DFT results

Within r²SCAN on HSE06 geometries, the C_O-Si_Ga complex in β-Ga2O3 in C2/m, no. 12 (charge 0, spin 1/2, on the Ga site with 4 O at a mean 1.84 Å and the O site with 3 Ga at a mean 1.87 Å, about C1 symmetry, nucleus: Si with 3 O at 1.67 to 1.68 Å and 1 C at 1.77 Å, part of the defect, 1.77 Å from the atom with the most spin) is found to have a spin-up minus spin-down electron count in the atom's Voronoi cell of 0.025 electrons.
P on Se's site in MgZn7Se8 in F-43m (an ordered alloy, on the 16e site with 3 Zn + 1 Mg neighbours at a mean 2.47 Å) was studied in HSE (remark: a lower state may be missing; a further charge may be stable; not checked against measurements), where its maximum stable charge state, q_max equals 1 e and its lowest stable defect charge state equals -1 e.
Within ωB97M-V/C-PCM//B3LYP-D4, the oxidation of the Ge-Ge bond in the Ge(OH)3-GeH3 cluster (a model for germanium) by H2O2 in the presence of HF in aqueous medium (3 additional explicit water molecules, 1 M preassociated etchant, stepwise oxidation) (remark: this method missed its lab check; B3LYP-D4 and ωB97M-V disagree, so the saddle may be misplaced; ωB97M-V's barriers for Ge and SiGe are far above those from measured etch rates) is found to have an overall free-energy barrier ΔG‡ (25 °C, largest climb from the reactants or any earlier minimum) of 114.1 kJ mol⁻¹ and a per-bond log10 TST rate (rate in s⁻¹) for 1 M preassociated etchant at T = 25 °C of -7.2.
Cu on Hf's site in HfSiO4 in I41/amd (net spin 3 μB at charge 0 and 2 μB at charge -1) was studied in HSE (remark: the same atoms are lower as another defect; the spin is unsure), where its (0/-1) charge transition level above the VBM equals 0.92 eV and its (0/-1) charge transition level below the CBM equals 6.32 eV.
Hg on Sn's site in rutile SnO2 in P42/mnm (net spin 2 μB at charge 0 and 1 μB at charge -1) was studied in r²SCAN, where its generalized coordinate change ΔQ, charge states 0/-1 equals 1.39 amu^½ Å and its largest atomic displacement between the 0 and -1 charge states equals 0.13 angstrom.
Within r²SCAN ΔSCF on r²SCAN+rVV10 geometries, a C atom (in C9H24HfN3; bonded to 3 H and N; C-N 1.45 Å; one of 2 alike) of reacted Hf(NEtMe)4 (split into C9H24HfN3 (on Al and N) and C3H8N (on Al)) on pristine AlN (10-10) facet (areal coverage of 0.59 per square nanometer) (remark: not checked against measurements; other products may be lower) is found to have a core-level C 1s binding-energy shift relative to C bonded to 3 H and N in gaseous Hf(NEtMe)4, a mean over 4 such atoms of 0.16 eV, an initial-state part of the C 1s shift relative to C bonded to 3 H and N in gaseous Hf(NEtMe)4, a mean over 4 such atoms of 1.03 eV and a final-state part of the C 1s binding-energy shift vs. the mean of 4 C atoms bonded to 3 H and N in gas-phase Hf(NEtMe)4 of -0.87 eV.
Within ωB97M-V//r²SCAN+rVV10, the reaction N2H4(g) → NH2* + NH2* (dissociative adsorption; NH2 goes to the Ga atom and NH2 to the N atom) at two top atoms that face each other across a trough (bare Ga and bare N) on unpassivated clean GaN(10-10) surface (surface supercell of 1.32 nm²) (remark: not checked against measurements) is found to have an adsorption energy of the reactant before it reacts (negative values mean binding) of -2.11 eV and a reaction energy ΔE, separated reactants → product of -1.65 eV.
A Ge atom (bonded to 3 Si at 2.40 to 2.55 Å; 2.1 Å from the defect's centre; 7.7 Å into the Si0.5Ge0.5 from the other interface) at a Si vacancy (charge 0; 7.7 Å into the Si0.5Ge0.5 from the interface) in a stack of pseudomorphic Si0.5Ge0.5 on Si(001) was studied in HSE06 ΔSCF (remark: atoms' shifts narrowly missed their lab check; one small model of the interface), where its defect-induced shift in the Ge 2p binding energy of the same atom equals -0.08 eV.